First-principles data

YMn3(BO3)4 (space group R3), 300 K by r2SCAN+U → lattice thermal conductivity (k_L) 3.8 W/mK, lattice thermal conductivity κ_l in the absence of isotopic disorder 3.8 W/mK, lattice thermal conductivity κ_L for 100 nm grains 3.1 W/mK, thermal diffusivity of the lattice 1.4 mm²/s, C_V/V 2.65 MJ/(m³ K), heat-capacity-weighted anharmonic linewidth (% of frequency) 2.0